Calculated properties

Crystal	Symmetry	Case	Method	Workfunction [eV]
Zr4PtSi4 (102)	P2_1/c	-	r²SCAN	3.97
WCoB (112)	Pnma	spin-unpolarized	r²SCAN	4.89
cobalt diselenide (100)	Pbca	-	r²SCAN	4.84
Sr2AlGeRu2O10	P2/c	(100) surface	r²SCAN	5.13
Nb2Mn3Be (10-17)	R-3m	spin-unpolarized	GGA-PBEsol	4.13
τ-manganese aluminum (101)	P4/mmm	-	r²SCAN	4.66
Cu2V6O15 (401)	C2/m	-	r²SCAN	5.14
Mo3Mn	Fm-3m	(311) surface	r²SCAN	3.87